Calculated properties

r²SCAN gives B2 AuZn in Pm-3m a shear modulus of elasticity of 23 GPa and an elastic modulus of 64 GPa.

r²SCAN gives BaIr2O6 in P63/mcm a shear modulus of elasticity of 32 GPa and an elastic modulus of 87 GPa.

r²SCAN predicts that Sc2Hf3N6 in C2/m has a shear modulus of elasticity of 143 GPa and an elastic modulus of 347 GPa.

r²SCAN predicts that Zr5Ni2 in P63/mmc has a shear modulus of elasticity of 25 GPa and an elastic modulus of 71 GPa.